Formula	Space group	Theory	Average volume per atom [Å³/atom]
Co2AlSi	No. 123	PET-OMat-S (machine-learned potential)	11.1